Calculated properties

PBE+D3(BJ) run on rock-salt tin monophosphide finished: E_f = -0.1 eV/atom
r2SCAN meta-GGA run on Ge₂Sc₂S₂Te₃ in Cm, #8 finished: E_f = -0.9 eV/atom
PBE+D3 run on Ba₂H₃NO₆ in P6̄2m, #189 finished: E_f = -1.7 eV/atom
SevenNet-0 (machine-learned potential) run on cubic ScPb2TaO6 in Fm-3m finished: E_f = -2.4 eV/atom
PBE+D3(BJ) run on NbMoSe₂Te₂ in P6̄m2, #187 finished: E_f = -0.5 eV/atom
DFT (PBEsol) run on CSi₅ in P3m1, #156 finished: E_f = 0.3 eV/atom
DFT-LDA run on SnZrNb₂S₈ in P3m1, #156 (remark: doubtful: it includes the strain energy of another functional's geometry) finished: E_f = -1.1 eV/atom
DFT (PBE) run on SiGe in R-3m finished: E_f = 0.0 eV/atom